formula; space group; case; method; V/N [Å³ per atom]
HfZrO4; P-4m2; +1.6% biaxial strain in the (001) plane; DFT (PBE); 11.7